r2SCAN+D3(BJ) predicts that SbAs3O2S4 in Cm (remark: doubtful: the cell and its end members may not have kept one structure) has an energy of mixing from As2OS2 and Sb2OS2 in the Cmc21 structure of 35.38 meV/atom.